Calculated properties

Q: What does PBEsol give for tetragonal Gd2BiO2 in No. 139 ((001) in-plane biaxial strain of +2%, no out-of-plane cell relaxation)?
A: The DOS within ~0.2 eV of E_F is 0.147 states/eV per atom, the spin polarization around the Fermi energy is -11.20 %, the maximum spin magnetic moment on a single atom is 6.837 μB, the energy relative to the unstrained structure is 9.561 meV/atom and the direction-averaged in-plane stress σ_ip (positive for tension) is 3.628 GPa.

Q: What does PBEsol+SOC give for tetragonal NiCu2Pt in No. 123 (lattice fixed to that of NiCu2In)?
A: The magnetization M is 0.01 μ_B/atom.